Calculated properties

According to MS-B86bl, rhombohedral RbCrSe2 in R3m, no. 160 has a largest spin moment on one atom of 3.140 μB.